BLYP predicts that Zr2Fe2Ir4CoNi3Ga4 (Fmm2) has a N(E) within ~0.4 eV of E_F of 0.601 states/eV per atom, an electron spin polarization in an energy window around E_F of -35.46 % and a largest on-site spin moment of 2.592 μ_B.
r2SCAN+D3(BJ) predicts that Hf5S2Se6Te2 (#156) has a N(E) within ~0.4 eV of E_F of 0.178 states/eV per atom.
OFR2 predicts that In5AlN4P2 (P3m1) has a N(E) within ~0.4 eV of E_F of 0.092 states/eV per atom.
r2SCAN+rVV10 predicts that the Sc-Co-Ni-Ga compound Sc4CoNi3Ga8 (#8) has a N(E) within ~0.4 eV of E_F of 0.474 states/eV per atom.
LDA predicts that Pb5Ge6C (Pm) (on the lattice of Sn5Ge6C) has a N(E) within ~0.4 eV of E_F of 0.370 states/eV per atom.
r2SCAN+rVV10 gives niobium tungsten molybdenum sulfide (NbW2MoS8) (#156) a N(E) within ~0.4 eV of E_F of 0.196 states/eV per atom, a G_H of 37.74 GPa, a VRH Young's modulus of 93.16 GPa, an elastic stiffness coefficient c11 of 230.0 GPa, an elastic stiffness coefficient c12 of 63.56 GPa and an elastic stiffness coefficient c13 of 9.69 GPa.
r2SCAN gives As8Te3 (R-3m) (-4.5% biaxial strain in the (0001) plane) a N(E) within ~0.4 eV of E_F of 0.264 states/eV per atom.
WC gives Pb3Si13 (R3m) a N(E) within ~0.4 eV of E_F of 0.155 states/eV per atom.